First-principles data

Germanium incorporated on the titanium sublattice in C15 Co<sub>2</sub>Ti (site fraction 1/8) was studied in DFT (LDA), where its electronic density of states near the Fermi level (within about 0.4 eV) equals 1.335 states/eV per atom, its total magnetic moment per cell equals 0.000 μ_B and its maximum local spin moment equals 0.000 μ_B. PtIrB<sub>4</sub> [Pmm2, No. 25] was studied in DFT (PBEsol), where its atomic volume equals 9.7 Å^3/atom.